First-principles data

Calculations on Cr5B3 (2 1 1) (I4/mcm) (nonmagnetic calculation) with r²SCAN yield an E_surf of 3.84 J/m².
Calculations on Nb6Mn6ZnGaSi4 (11-22) (P3) with r²SCAN yield an E_surf of 2.09 J/m².
With r²SCAN, we obtain for the (11-24) surface of BaSrRuNbO6 (P63/mmc) an E_surf of 1.33 J/m².
Calculations on the (210) surface of Ba3SbI3 (Pm-3m) with r²SCAN yield an E_surf of 0.30 J/m².
With r2SCAN+rVV10, we obtain for magnesium telluride (1 0 0) (I-43m) an E_surf of 0.26 J/m².
With r²SCAN, we obtain for Cs3AgI2 (10-10) (P-3m1) an E_surf of 0.15 J/m².
With r²SCAN, we obtain for V2(CN2)N2 (0 2 1) (Cmc21) an E_surf of 0.73 J/m².
With r2SCAN+rVV10, we obtain for Cd2PbAs2 (0001) (P-3m1) an E_surf of 0.57 J/m².